DFT results

We ran r2SCAN+rVV10 on AcSbS3 (space group P21/c) and found that its density is 5.70 g/cm^3, its ΔE vs. competing phases is -26 meV/atom and its cohesive energy of the solid is 4.64 eV/atom. We ran r2SCAN+U on RuFeMn2O6 (space group R3) and found that its density is 5.62 g/cm^3 and its ΔE vs. competing phases is 25 meV/atom. When Mg3B2N4 (space group P42/nnm) is calculated with r2SCAN meta-GGA, the density is 1.88 g/cm^3, the ΔE vs. competing phases is 131 meV/atom and the cohesive energy of the solid is 5.07 eV/atom. When Co2BaGeO6 (space group C2/m) is calculated with r2SCAN+U, the density is 5.54 g/cm^3 and the ΔE vs. competing phases is 77 meV/atom.